Simulation summary

The (001) surface of Sc2Ti2CBi2 (space group I4/mmm) (14.9 Å film) was studied in r2SCAN, where its surface energy equals 0.51 J/m².